Calculated properties

Q: What does r2SCAN+rVV10 give for Ba6Zn2Ga (Fmmm)?
A: The mean atomic volume is 42.5 Å³ per atom.

Task: estimate the r2SCAN+U result for Li$_4$CrTiO$_6$ (C2).
Answer: mean atomic volume 8.6 Å³ per atom

Q: What does DFT (r2SCAN) give for TlNbO$_4$ (P2/c)?
A: The formation energy from the elements is -2.04 eV/atom.

Task: estimate the DFT (r2SCAN) result for Zr$_2$WSi$_2$ (P4/mbm).
Answer: total magnetic moment per atom 0.00 μB/atom